formula, method, energy relative to the starting structure [eV]
"Si: the Si(001) surface with 1 C and 2 O added, structure 87b60c", PBEsol, 0.68